DFT results

amorphous Zr50N40Ir10; DFT (r2SCAN) (remark: a learned potential made the glass; this method failed its lab check); total thermal conductivity at room temperature: 2.47 W m-1 K-1; thermal conductivity due to electrons at room temperature: 1.86 W m-1 K-1; phonon thermal conductivity at room temperature: 0.61 W m-1 K-1
amorphous W74N21Al5; DFT (r2SCAN) (remark: a learned potential made the glass; this method failed its lab check); total thermal conductivity at room temperature: 4.47 W m-1 K-1; thermal conductivity due to electrons at room temperature: 3.96 W m-1 K-1; phonon thermal conductivity at room temperature: 0.51 W m-1 K-1
molybdenum-tantalum-silicon metallic glass (68 at.% Mo, 26 at.% Ta and 6 at.% Si); DFT (r2SCAN) (remark: a learned potential made the glass; some cells are partly ordered; this method failed its lab check); total thermal conductivity at room temperature: 6.66 W m-1 K-1; thermal conductivity due to electrons at room temperature: 6.05 W m-1 K-1; phonon thermal conductivity at room temperature: 0.62 W m-1 K-1
tungsten-niobium-silicon metallic glass (57 at.% W, 12 at.% Nb and 31 at.% Si); DFT (r2SCAN) (remark: a learned potential made the glass; this method failed its lab check); total thermal conductivity at room temperature: 4.63 W m-1 K-1; thermal conductivity due to electrons at room temperature: 4.15 W m-1 K-1; phonon thermal conductivity at room temperature: 0.48 W m-1 K-1